Q: What does DFT-r2SCAN give for trigonal LiYPt₂Ge₂ (P3̄m1)?
A: The perceptual lightness L* is 78, the a* value is 8, the color parameter b* is 18 and the chroma C* is 20.

Task: estimate the DFT-r2SCAN result for tetragonal Sr₂Ir₃CuSb₄ (P4̄m2).
Answer: perceptual lightness L* 71, a* value 5, color parameter b* 7 and chroma C* 9

Q: What does DFT-r2SCAN give for orthorhombic HfRu₄Ga₃ (Pmmm)?
A: The perceptual lightness L* is 70, the a* value is -3, the color parameter b* is -5 and the chroma C* is 5.

Task: estimate the DFT-r2SCAN result for cubic Mn (Im3̄m).
Answer: perceptual lightness L* 66, a* value -4, color parameter b* 6 and chroma C* 7

Task: estimate the DFT-r2SCAN result for tetragonal CaRhGa₅ (P4/mmm).
Answer: perceptual lightness L* 84, a* value 2, color parameter b* 3 and chroma C* 3

Q: What does DFT-r2SCAN give for tetragonal CaNi₄P₃ (P4/mmm)?
A: The perceptual lightness L* is 70, the a* value is -3, the color parameter b* is 2 and the chroma C* is 4.

Task: estimate the DFT-r2SCAN result for V4W3Ru2 (P-3m1).
Answer: perceptual lightness L* 83, a* value -2, color parameter b* 0.00 and chroma C* 2

Task: estimate the DFT-r2SCAN result for Ti6ZnC4 (Cmcm).
Answer: perceptual lightness L* 73, a* value 1, color parameter b* -2 and chroma C* 2

Q: What does DFT-r2SCAN give for monoclinic Ni₄Au₂Sn₇ (C2/m)?
A: The perceptual lightness L* is 82, the a* value is -1, the color parameter b* is 2 and the chroma C* is 2.

Task: estimate the DFT-r2SCAN result for Ca2LaAlO (P4/mmm).
Answer: perceptual lightness L* 74, a* value -2, color parameter b* 1 and chroma C* 3

Q: What does DFT-r2SCAN give for Sr2Rh4Bi3 (Cmce)?
A: The perceptual lightness L* is 75, the a* value is 2, the color parameter b* is 7 and the chroma C* is 8.

Task: estimate the DFT-r2SCAN result for orthorhombic Ca₃Si₄ (Immm).
Answer: perceptual lightness L* 59, a* value 3, color parameter b* -12 and chroma C* 13

Task: estimate the DFT-r2SCAN result for Hf3Au4Si2 (P-62m).
Answer: perceptual lightness L* 75, a* value 1, color parameter b* -6 and chroma C* 6

Q: What does DFT-r2SCAN give for La2IrPd3Ga4 (P-4m2)?
A: The perceptual lightness L* is 80, the a* value is -3, the color parameter b* is 9 and the chroma C* is 10.

Task: estimate the r²SCAN+rVV10 result for monoclinic CaLa₅S₆ (C2/m).
Answer: perceptual lightness L* 54, a* value 30, color parameter b* 11 and chroma C* 32

Q: What does DFT-r2SCAN give for TaNb2Sn (P42/mmc)?
A: The perceptual lightness L* is 79, the a* value is 0.00, the color parameter b* is 2 and the chroma C* is 2.

Task: estimate the DFT-r2SCAN result for rhombohedral Y₄AuZn₂Al (R3̄m).
Answer: perceptual lightness L* 76, a* value 0.00, color parameter b* -1 and chroma C* 1

Task: estimate the DFT-r2SCAN result for tetragonal ordered In₀.₅Ga₀.₅S (I4/mcm).
Answer: perceptual lightness L* 59, a* value 2, color parameter b* -2 and chroma C* 3

Q: What does DFT-r2SCAN give for tetragonal CaV₂As₂ (I4/mmm)?
A: The perceptual lightness L* is 69, the a* value is 2, the color parameter b* is -2 and the chroma C* is 3.

Task: estimate the DFT-r2SCAN result for cubic YMgPd₄ (F4̄3m).
Answer: perceptual lightness L* 83, a* value -6, color parameter b* 8 and chroma C* 10

Q: What does DFT-r2SCAN give for monoclinic Ca₂YAu₆ (C2/m)?
A: The perceptual lightness L* is 77, the a* value is 1, the color parameter b* is 5 and the chroma C* is 5.

Q: What does DFT-r2SCAN give for Y3RhPd2InSn2 (Amm2)?
A: The perceptual lightness L* is 74, the a* value is 0.00, the color parameter b* is 0.00 and the chroma C* is 0.00.

Q: What does DFT-r2SCAN give for tetragonal YTi₂Co₃ (P4/mmm)?
A: The perceptual lightness L* is 77, the a* value is 0.00, the color parameter b* is -3 and the chroma C* is 3.

Task: estimate the DFT-r2SCAN result for cubic ZnGa₅O₈ (F4̄3m).
Answer: perceptual lightness L* 20, a* value 30, color parameter b* -6 and chroma C* 30

Task: estimate the DFT-r2SCAN result for tetragonal La₅AuAl₁₉ (I4mm).
Answer: perceptual lightness L* 81, a* value 3, color parameter b* -2 and chroma C* 3

Task: estimate the r²SCAN+rVV10 result for Pb6Se5 (C2/m).
Answer: perceptual lightness L* 75, a* value 0.00, color parameter b* -6 and chroma C* 6

Q: What does r²SCAN+rVV10 give for cubic Sr₃SnN (Pm3̄m)?
A: The perceptual lightness L* is 51, the a* value is -5, the color parameter b* is -11 and the chroma C* is 12.

Q: What does DFT-r2SCAN give for ScNi4Al3 (R-3m)?
A: The perceptual lightness L* is 74, the a* value is 1, the color parameter b* is 5 and the chroma C* is 5.

Task: estimate the r²SCAN+rVV10 result for ZrTe2 (C2/m).
Answer: perceptual lightness L* 72, a* value -3, color parameter b* -1 and chroma C* 3

Q: What does DFT-r2SCAN give for monoclinic Nb₆Ru₂Al (C2/m)?
A: The perceptual lightness L* is 83, the a* value is 0.00, the color parameter b* is 4 and the chroma C* is 4.

Task: estimate the DFT-r2SCAN result for monoclinic Y₃Cu₂Au₄ (C2/m).
Answer: perceptual lightness L* 84, a* value -3, color parameter b* 25 and chroma C* 25

Task: estimate the DFT-r2SCAN result for tetragonal MoMn₂GeN (P4/mmm).
Answer: perceptual lightness L* 79, a* value -2, color parameter b* 2 and chroma C* 3